Calculated properties

Calculations on Sc_Hf-N_O in ordered Hf₀.₅Zr₀.₅O₂ (#7) (polar orthorhombic polymorph, (001) planes occupied alternately by hafnium and zirconium, defect of net charge +2 at the oxygen position 2.04 to 2.13 Å from 2 Hf and 2.17 Å from 1 Zr) with r²SCAN yield a Bader charge of O (one atom 1.6 Å from the defect's centre) of -0.91 e, a Bader charge of O (one atom 1.8 Å from the defect's centre) of -0.92 e, a Bader charge of O (one atom 2.3 Å from the defect's centre) of -1.36 e, a Bader charge of O (one atom 2.6 Å from the defect's centre) of -1.34 e, a Bader charge of Hf (one atom 2.9 Å from the defect's centre) of 2.62 e and a Bader charge of Zr (one atom 3.0 Å from the defect's centre) of 2.64 e.
Calculations on the band of the Mo-F stretch of F bonded to Al and Mo (mixed with the Al-F stretch of F bonded to Al and Mo; the highest in wavenumber of 3 such; one mode per cell) at the reacting site after the step MoF6 → MoF5* + F* on clean (111) surface of aluminum (in-plane cell area of 1.1 nm²) with PBEsol (remark: not checked against measurements; the product may have lower forms) yield an infrared intensity (per cell, field normal to the surface) of 0.0 km/mol.
With r²SCAN on HSE06 geometries, we obtain for In_Ga-Ca_Ga in hexagonal gallium nitride (charge 0, spin 1/2, about C1 symmetry, nucleus: N with 4 Ga at 1.92 to 1.96 Å, 2.88 Å from the atom with the most spin) a quadrupole coupling eQVzz/h of ¹⁴N of 0.27 MHz and a net spin on the atom (in its Voronoi cell) of 0.067 electrons.
With r²SCAN on r²SCAN+rVV10 geometries, we obtain for a Ru atom (bonded to H and 6 C, and to 4 Cu of the surface) of intact adsorbed Ru(EtCp)2 on bare Cu(100) (coverage 0.99 per nm²) (remark: partly dissociated, with a bond stretched by over 18%) a Bader charge of Ru (ground state) of 0.26 e, a Bader charge of Ru (with the core hole, counting its charge) of -0.04 e and an adsorbate's gain of Bader electrons with the core hole (which overstates the charge transfer) of 1.12.
Calculations on a surface Al atom (bonded to 3 N, and to O of the adsorbate; 1.9 Å below the adsorbate-free surface's top heavy atom) beside reacted CO2 (turned into CH2NO2 (with NH2 from the slab, on Al)) on (3NH₂ + NH₃)/AlN(0001) with one adsorbate on each top-layer Al (1.00 nm⁻² coverage) with r²SCAN ΔSCF on r²SCAN+rVV10 geometries (remark: its lab check passed, but had no case like this; the slab has an unscreened polarization field; the slab's own field lowers the top's lines by roughly 0.55 eV against the substrate's; its calibration, in a metal, may not carry over; other products may be lower) yield a core-level Al 2p3/2 binding energy (from the vacuum level of the adsorbate-free surface, calibrated to one measured line) of 77.63 eV.
With r²SCAN, we obtain for the recoil ejection of GeF from the surface of F/Ge(100) at a coverage of 12.5 nm⁻² (substrate initially bare with p(2×2) buckled dimers) (outward-normal kick to the whole GeF group, 2 Ge-Ge and 2 Ge-F bonds to the surface, Ge 1.73 Å below the highest atom, 1.28 nm² cell, 0 K) (remark: Bader's method divides the host's own bonds unreliably) a Bader charge of the kicked Ge (before the kick) of 1.31 e and a mean Bader charge of the Ge bonded to it (before the kick) of 0.05 e.
With r²SCAN with half a core hole, we obtain for an O atom (neighbours Ga at 1.81 Å (which has 4 O), Zn at 2.11 Å (4 O), In at 2.24 Å (4 O), In at 2.49 Å (5 O); 2.14 Å from the defect) at an O vacancy (charge +2; the missing O was bonded to 2 In and 1 Ga; nearest metals In at 2.2 Å, Ga at 2.3 Å, In at 2.4 Å, In at 3.3 Å and Ga at 3.6 Å) in reduced-density amorphous InGaZnO₄ (ρ = 5.53 g cm⁻³) (spectrum broadened by 1 eV, photon energies calibrated using the experimental ZnO peak) (remark: such values missed their lab check; a learned potential made the glass) an onset of the O K-edge absorption (where the cross-section reaches 0.25 Mb) of 531.62 eV, a centroid of the O K-edge absorption (over 528 to 548 eV) of 538.38 eV, a peak energy of the O K-edge absorption (1st of 4 peaks) of 535.1 eV, a peak energy of the O K-edge absorption (2nd of 4 peaks) of 538.0 eV, a peak energy of the O K-edge absorption (3rd of 4 peaks) of 542.8 eV and a peak energy of the O K-edge absorption (4th of 4 peaks) of 546.4 eV.
Calculations on the first-order saddle point on the gas-phase protolysis pathway from NbCl₂F₃ + HCl to NbCl₃F₂ + HF (S = 0 pathway) with ωB97X-D3(BJ) yield a Nb-F distance (breaking bond) of 2.09 Å, a Nb-F Mayer bond order (breaking bond) of 0.49, a H-Cl distance (breaking bond) of 1.51 Å, a H-Cl Mayer bond order (breaking bond) of 0.54, a Nb-Cl distance (forming bond) of 2.60 Å and a Nb-Cl Mayer bond order (forming bond) of 0.58.
With r²SCAN+rVV10//rev-vdW-DF2, we obtain for dissociation of adsorbed cyclo[CH(O)CHCHCHCHCH] into cyclo[CCHCHCH(O)CHCH]* and H* on Ir(100) (remark: the same calculation in rev-vdW-DF2 missed its lab check) an activation barrier from the adsorbed reactant of 0.53 eV.
With PBE0-D3(BJ)//ωB97X-D3(BJ), we obtain for the gas-phase dissociation Zr(OMe)4(OMe2) → Zr(OMe)3(OMe2) + OCH3 (remark: not checked against measurements) a bond dissociation energy at 0 K of 4.61 eV.
With rev-vdW-DF2 with HSE06 band edges, we obtain for Ge on Mo's site in 2H-MoTe2 (P63/mmc) (with the pure elements as reservoirs) (remark: not checked against measurements) a formation energy with Fermi level in mid gap of 2.80 eV and a most stable charge with Fermi level in mid gap of -1 e.
Calculations on N_O in monoclinic zirconium dioxide (O site with 3 Zr ligands, mean bond length 2.09 Å, net spin moment 0 μB when the charge is +5 and 1 μB when it is +4) with r²SCAN (remark: it has rearranged away from the named sites; a lower electronic state was found; such values missed their lab check) yield an emission width at 0 K (electron capture at charge +5) of 0.59 eV.
With r²SCAN+rVV10, we obtain for a Cl atom (bonded to 3 Co of the surface; one of 2 alike) of reacted GaCl3 (split into ClGa (on Co) and 2 × Cl (on Co)) on clean (0001) surface of cobalt (1.19 nm⁻² coverage) (remark: other products may be lower) a shortest bond length Cl-Co (to the surface) of 2.32 Å, a longest bond length Cl-Co (to the surface) of 2.34 Å and a height above the adsorbate-free surface's top heavy atom of 1.9 Å.
Calculations on a Ga atom (bonded to 5 O; 2.32 Å from the defect) at an O vacancy holding one H (charge +1; as H on metal; the missing O was bonded to 4 Ga; nearest metals Ga at 1.9 Å, Ga at 2.2 Å, Ga at 2.3 Å, Ga at 2.5 Å and Ga at 3.3 Å) in amorphous indium-gallium oxide (1:5 In:Ga) with r²SCAN (remark: such values missed their lab check; a learned potential made the glass) yield a quadrupole coupling C_Q of ⁷¹Ga of -16.2 MHz and a field-gradient asymmetry η of 0.17.
With RPBE, we obtain for an unsaturated bond on a Ga atom bonded to three N atoms, close to the interface of SiO₂ on the polar faces of Al₀.₂₅Ga₀.₇₅N (0.6 Å into the Al0.25Ga0.75N from interface 1, the metal face, (0001), of Al0.25Ga0.75N against SiO2, total charge 0, reaction: among the atoms of Ga• + HF, a step that breaks F-H and forms Al-F and O-H) (remark: one path at one site in one model; a more direct path may be much lower; an end point may not be fully relaxed; a doubtful saddle; no saddle lies above both ends; the climb out of an intermediate well exceeds this barrier; more than one step, with one saddle converged; not checked against measurements) a forward barrier of 0.00 eV.
Calculations on Cu diffusion by exchange with a vacancy in orthorhombic titanium monosilicide (#62) (substituting for Si, with an Si vacancy partner, cell setting b < c < a) with r²SCAN (remark: not checked against measurements) yield a solute-vacancy binding energy (positive if they attract) of -0.03 eV.
With RPBE//rev-vdW-DF2, we obtain for the reaction SiH3N(CH3)2* → N(CH3)2* + SiH3* on Si-terminated PtSi(011) (axes b < a < c) precovered with 6.3 Cl per nm² (in-plane cell area 1.58 nm²) (remark: the surface itself rearranges; it binds differently on the clean surface) an energy of the transition state less that on the clean surface, both relative to the gas of 2.41 eV.
Calculations on a single Mg adatom on bare CoSi2(111), ending in a Si-Co-Si trilayer with r²SCAN+rVV10 yield a distance to the nearest Si atom (at its lowest site) of 2.61 Å, a height above the clean surface's outermost atom (at its lowest site) of 1.25 Å, a Bader charge (at its lowest site) of 1.54 e and a magnitude of its Hirshfeld spin moment (at its lowest site) of 0.00 μB.
Calculations on the reaction Si-O + HCl → Si-Cl + H-O of one molecule with one Si-O bond in SiO₂ (amorphous, densified) (local environment of one typical 1.63 Å bond before the molecule approaches: 4 O around the attacked Si, 2 Si around the departing O, with a 124° bond angle at the latter) with r²SCAN+rVV10 (remark: the glass is a bond-switching model) yield a Bader charge of the attacked Si of 3.24 e and a Bader charge of the leaving O of -1.63 e.
With LAK on r²SCAN geometries, we obtain for an O atom (bonded to 1 In, 1 Ga and 1 Zn; 2.70 Å from the defect) at an O vacancy holding one H (charge +1; as H on metal; the missing O was bonded to 4 Zn; nearest metals Zn at 1.9 Å, Zn at 1.9 Å, Zn at 1.9 Å, Zn at 2.2 Å and Ga at 3.4 Å) in amorphous phase of In-Ga-Zn-O with 5:1:6 cation stoichiometry (remark: such values missed their lab check; a learned potential made the glass) a quadrupole coupling C_Q of ¹⁷O of 3.78 MHz.
Calculations on Ca_Mg in cubic magnesium oxide (#225) (charge state q = 0) with r²SCAN + T-matrix (remark: not checked against measurements) yield a lowest resonant phonon-scattering frequency (sharp or broad, from the scattering phase shifts) of 11 THz.
Calculations on Mgᵢ in trigonal ditungsten carbide (#162) with r²SCAN yield a Bader charge of Mg of 1.56 e, a magnetic moment of Mg of 0 μB, a relaxation volume of 12.7 Å³, a shortest Mg-C distance of 2.25 Å and a shortest Mg-W distance of 2.39 Å.
With r²SCAN, we obtain for La diffusion by exchange with a vacancy in tetragonal niobium trialuminide (#139) (substituting for Al, as a complex with a vacant Al site) (remark: not checked against measurements; activation energies built on it missed their lab check) a migration barrier (within the (001) plane) of 2.70 eV, a upper bound on the migration barrier (in all three dimensions) of 3.18 eV and a top of the highest hop in which the guest moves (above the lowest guest-vacancy pair) of 2.70 eV.
Calculations on Oᵢ-Sn_Ga in monoclinic gallium(III) oxide (charge 0, spin 1/2, on the Ga site with 6 O at a mean 2.00 Å, about C1 symmetry, nucleus: Ga with 5 O at 1.86 to 2.01 Å, 2.01 Å from the atom with the most spin) with PBEsol on HSE06 geometries (remark: this charge is never the stable one) yield a quadrupole coupling eQVzz/h of ⁶⁹Ga of 19.3 MHz and a net spin on the atom (in its Voronoi cell) of -0.007 electrons.